Simulation summary

Task: estimate the DFT-r2SCAN result for C$_2$N$_2$NbTa$_7$ in Pm.
Answer: E$_f$ -0.83 eV per atom

Task: estimate the DFT-r2SCAN result for corundum-type Ti2O3 in R-3c.
Answer: E$_f$ -3.17 eV per atom
Measurements on it find a formation enthalpy of -1520.9 kJ/mol (β, 298 K).